DFT results

Calculations on the Al₂O₅Si (041) surface (Pbam) with DFT (r2SCAN) yield a surface energy of 1.3 J/m².
Calculations on the BaBi₂Ti₂ (105) surface (I4/mmm) with DFT (r2SCAN) yield a surface energy of 0.7 J/m².
With DFT (r2SCAN), we obtain for the (21-34) surface of La3ScO6 (R-3) a surface energy of 0.9 J/m².
With DFT (r2SCAN), we obtain for the In₃Na (201̄) surface (C2/m) a surface energy of 0.5 J/m².
Calculations on the Co₂KS₂ (001) surface (I4/mmm) with DFT (r2SCAN) yield a surface energy of 0.4 J/m².
With r2SCAN+rVV10, we obtain for the GaInSSe (0001) surface (R3m) a surface energy of 0.1 J/m².
Calculations on the BaMnSb₂ (103) surface (I4/mmm) with DFT (r2SCAN) yield a surface energy of 0.5 J/m².
With r2SCAN+rVV10, we obtain for the Cd₄Hg₃I₂Te₆ (310) surface (Cm) a surface energy of 0.3 J/m².
Calculations on the Li₃Mn₂N₆YZr₂ (201̄) surface (Cm) with DFT (r2SCAN) (remark: may be polar) yield a surface energy of 0.9 J/m².
Calculations on the Bi₄In₃LiZn (112) surface (P4̄2m) with r2SCAN+rVV10 yield a surface energy of 0.5 J/m².
With DFT (r2SCAN), we obtain for the wurtzite manganese(II) oxide (213̄0) surface a surface energy of 1.0 J/m².
With DFT (r2SCAN), we obtain for the (0001) surface of Sc10Mg2Co7B16 (P6/mmm) a surface energy of 1.8 J/m².
With r2SCAN+rVV10, we obtain for the (001) surface of Cs12TiPb5Sn3S4 (P1) a surface energy of 0.1 J/m².
With DFT (r2SCAN), we obtain for the Cu₅Li₅Na₄SiTe₉ (710) surface (C222₁) (remark: perhaps lowered by a distortion) a surface energy of 0.3 J/m².
Calculations on the CrGdMnO₆Sr (001) surface (P2₁) with r2SCAN+U yield a surface energy of 1.4 J/m².
With r2SCAN+rVV10, we obtain for the Bi₂Fe₃O₇ (001) surface (P2₁) a surface energy of 1.0 J/m².